The (111) surface of K (Im-3m) (9.0 Å film) was studied in PBEsol, where its avg. NN distance rNN equals 4.377 Å, its geometric slab thickness excluding atomic radii equals 7.087 Å and its minimum interatomic distance equals 4.320 Å.